GGA-PBEsol predicts that AlBAs2 (space group R3m) has a C33 of 227.8 GPa, a C44 of 51.40 GPa, a Poisson's ratio from the Hill-averaged bulk and shear moduli of 0.229, a Vickers hardness HV from an empirical formula of 9.038 GPa, a longitudinal acoustic velocity (polycrystalline average) of 6.303 km s⁻¹ and a transverse sound velocity vt of the polycrystalline aggregate of 3.736 km s⁻¹.